First-principles data

Compound & Space group & System & Method & Remark & ²⁷Al isotropic hyperfine coupling constant [MHz] & Axial part b of the aluminum-27 hyperfine interaction (A∥ = A_iso + 2b) [MHz] \\
\hline
wurtzite AlN & - & Nᵢ–Sc_{Al}, charge 0, spin 1/2, about Cs symmetry, nucleus: Al with 4 N at 1.87 to 1.90 Å, 4.57 Å from the atom with the most spin, mean of 2 alike & DD-PBE0 on HSE06 geometries & rough, as it's sensitive to the k-mesh; the isotropic part lacks core polarization & 4.51 & 0.35 \\
α-Al₂O₃ & R3̄c, No. 167 & Mg_{Al}–F_{O}, charge +1, spin 1/2, about C1 symmetry, nucleus: Al with 6 O at 1.83 to 1.98 Å, 1.88 Å from the atom with the most spin & DD-PBE0 on HSE06 geometries & HSE06, which gave the structure, may spread the hole too far; the isotropic part lacks core polarization & -22.7 & 1.03 \\